| Crystal | Symmetry | System | Method | Remark | Result |
|---|---|---|---|---|---|
| PdPt₃GeSi₃ | Pm, #6 | under an applied pressure of 5 GPa | r²SCAN | - | electronic density of states near the Fermi level (within about 0.2 eV) 0.235 states/eV per atom |
| W₃S₅Se | - | 2D slab | GGA-PBEsol | doubtful | VBM depth below vacuum 5.48 eV |